DFT results

With harmonic transition-state theory on RPBE//rev-vdW-DF2, we obtain for surface decomposition of CH₃CCHC(CH₂)O* to CH₂CCHC(CH₂)O* + H* on the Al termination of NiAl(100) a log10 of the forward rate constant in s⁻¹ (200 °C) of 7.0, a log10 of the forward rate constant in s⁻¹ (300 °C) of 8.1, a log10 of the forward rate constant in s⁻¹ (400 °C) of 8.8 and a log10 of the backward rate constant in s⁻¹ (300 °C, per site at unit coverages) of 3.9. Calculations on HI(ads) → H(ads) + I(ads) over Mo(110) at 1.7 nm⁻² C₆H₆ precoverage (1.75 nm² surface supercell) with harmonic transition-state theory on optB88-vdW//rev-vdW-DF2 (remark: the same calculation in rev-vdW-DF2 missed its lab check on clean surfaces' barriers) yield a log10 of the forward rate constant in s⁻¹ (200 °C) of 12.8, a log10 of the forward rate constant in s⁻¹ (300 °C) of 12.8, a log10 of the forward rate constant in s⁻¹ (400 °C) of 12.8 and a log10 of the backward rate constant in s⁻¹ (300 °C, per site at unit coverages) of -8.3. Calculations on Rh(CH₂CHCH₂)₃* dissociation to Rh(CH₂CHCH₂)₂(CH₂CHCH)* + H* at the (100) surface of rhodium with harmonic transition-state theory on RPBE//rev-vdW-DF2 (remark: a bond is so stretched that an adsorbate may be little more than its pieces; it probably has a faster way to split) yield a log10 of the forward rate constant in s⁻¹ (200 °C) of 11.2, a log10 of the forward rate constant in s⁻¹ (300 °C) of 11.6, a log10 of the forward rate constant in s⁻¹ (400 °C) of 11.8 and a log10 of the backward rate constant in s⁻¹ (300 °C, per site at unit coverages) of 7.5. With harmonic transition-state theory on rev-vdW-DF2, we obtain for the carbon-depositing step CH₃C(C)(CH₂)NH₂* → CH₃C(CH₂)NH₂* + C* on the (111) face of platinum (remark: this method missed its lab check on barriers) a log10 of the forward rate constant in s⁻¹ (200 °C) of 8.0, a log10 of the forward rate constant in s⁻¹ (300 °C) of 9.1, a log10 of the forward rate constant in s⁻¹ (400 °C) of 9.9 and a log10 of the backward rate constant in s⁻¹ (300 °C, per site at unit coverages) of 4.6. Calculations on the reaction HiPr-amd* → iPr-amd* + H* on Al/Cu-terminated η2-CuAl(001) (axes b < c < a) (HiPr-amd: N,N'-diisopropylacetamidine, iPr-amd: N,N'-diisopropylacetamidinate) with harmonic transition-state theory on optB88-vdW//rev-vdW-DF2 (remark: the same calculation in rev-vdW-DF2 missed its lab check on barriers; the barrier may be far too high, as the path may not begin at the reactant's lowest pose) yield a log10 of the forward rate constant in s⁻¹ (200 °C) of 4.3, a log10 of the forward rate constant in s⁻¹ (300 °C) of 6.1, a log10 of the forward rate constant in s⁻¹ (400 °C) of 7.3, a log10 of the backward rate constant in s⁻¹ (300 °C, per site at unit coverages) of 0.0 and a log10 of the reaction probability per collision from the gas (300 °C) of 0.0. With harmonic transition-state theory on RPBE//rev-vdW-DF2, we obtain for the reaction CH3CH2I* → CH2CH2I* + H* on Ru(0001) precovered with 1.9 (MeCp) per nm² (1.59 nm² cell) (remark: the saddle is mainly another motion than the bond's breaking; further bonds break past the saddle) a log10 of the forward rate constant in s⁻¹ (200 °C) of 8.8, a log10 of the forward rate constant in s⁻¹ (300 °C) of 9.4 and a log10 of the forward rate constant in s⁻¹ (400 °C) of 9.8. With harmonic transition-state theory on r²SCAN+rVV10//rev-vdW-DF2, we obtain for the reaction Mo((CH3)3CN)2(N(CH3)2)2* → Mo((CH3)3CN)2(N(CH3)2)* + N(CH3)2* on Si-terminated Mo3Si(110) (remark: the same calculation in rev-vdW-DF2 missed its lab check on barriers; the barrier may be far too high, as the path may not begin at the reactant's lowest pose) a log10 of the forward rate constant in s⁻¹ (200 °C) of 2.2, a log10 of the forward rate constant in s⁻¹ (300 °C) of 4.1 and a log10 of the forward rate constant in s⁻¹ (400 °C) of 5.5. Calculations on the reaction Ni(CH2CHCH2)(Cp)* → Ni(CH2CCH2)(Cp)* + H* on Si-terminated NiSi2(111) precovered with 15.6 Ni per nm² (1.15 nm² surface supercell) with harmonic transition-state theory on r²SCAN+rVV10//rev-vdW-DF2 (remark: the same calculation in rev-vdW-DF2 missed its lab check on clean surfaces' barriers; may be too fast, as any rise to the separated fragments isn't counted) yield a log10 of the forward rate constant in s⁻¹ (200 °C) of 2.1, a log10 of the forward rate constant in s⁻¹ (300 °C) of 4.0, a log10 of the forward rate constant in s⁻¹ (400 °C) of 5.4 and a log10 of the reaction probability per collision from the gas (300 °C) of 0.0.